Computed values

Within LDA, Y substituting for Sc (next to 1 C, 1 N and 4 O) in Sc4CNO2 [I4/mmm] (1 in 16) is found to have a N(E) within ~0.4 eV of EF of 0.204 states/eV per atom.